Simulation summary

Q: What does r²SCAN give for interstitial Zn at the Ga core of the Frank partial of vacancy type in GaAs (F-43m) (Burgers vector 1/3⟨111⟩, line along ⟨110⟩, fault plane (111), lowest core structure found, one defect per 16.0 Å of line)?
A: The distance from Zn to its nearest atom (in the bulk, charge +2) is 2.51 Å and the Löwdin charge of Zn (in the bulk, charge +2) is 1.40 e.